Simulation summary

Formula	Symmetry	Theory	Mean separation ⟨d⟩ between lithium and its 10 closest neighbors [Å]
orthorhombic AgLi<sub>3</sub>Pd<sub>4</sub>Zr<sub>4</sub>	Imm2, No. 44	r2SCAN	2.859